LC-ωPBE-D3(BJ)/SMD//B3LYP-D4 run on aqueous Si-Cl scission on post-halogen-etch Si (Si(SiH3)3-Cl cluster) with F⁻ as the attacking species, associative attack at 1 molar etchant, with 6 more water molecules included explicitly (remark: this method missed its lab check; no saddle was found, so a constrained structure stands in for it) finished: ΔG of TS1 for Si-F bond formation at 25 °C with respect to the separate reactants = 26.0 kJ mol⁻¹, ΔG‡(TS2) with respect to the separated reactants for Si–Cl bond scission at 25 °C = 34.8 kJ mol⁻¹
RPBE//rev-vdW-DF2 run on CH3C(a) → CH2C(a) + H(a) on RhAl(110)-Al/Rh (remark: not checked against measurements) finished: reaction energy at infinite separation of the adsorbed species = 0.21 eV
r²SCAN+rVV10 run on wurtzite Al0.67Sc0.33N(0001) film sandwiched between N-terminated TiN(111) electrodes under short-circuit conditions, idealized single-domain stack with sharp interfaces, film of 8 cation planes with minority cations ordered in zigzag chains, its in-plane lattice imposed on TiN (NaCl prototype) (remark: not checked against measurements; the electrode is strained by up to 5.6%) finished: normalized out-of-plane polarization P/P_bulk in the middle of the film = 100 %
RPBE run on diffusion of the Al self-interstitial along the coincidence interface of Al3Sc(111) with N-terminated WC-type TaN(0001), commensurate 1:4 interface supercell, rotated 0°, TaN strained -1.6%/-1.6% (remark: the same calculation in r2SCAN missed its lab check; an idealized interface) finished: migration barrier along [10-1] = 0.15 eV, migration barrier along [-12-1] = 0.15 eV, lowest-direction migration energy relative to bulk = 0.09 eV, migration barrier in the easiest direction minus the bulk's, plus the segregation energy = -0.48 eV